Task: estimate the PBEsol result for Hf$_2$TiPt$_9$ (P-3m1, no. 164).
Answer: lowest optical phonon at the zone centre (negative if imaginary) 72.42 cm⁻¹